When Mg5SeTe4 [#119] (biaxially strained by -3% in the (001) plane, cell otherwise fixed) is calculated with SCAN, the strain energy is 16.73 meV per atom and the mean in-plane stress (negative in compression) is -2.951 GPa.
We ran LDA on MgCd2ZnSe4 [P-42m] and found that its average electron effective mass is 0.10 m0.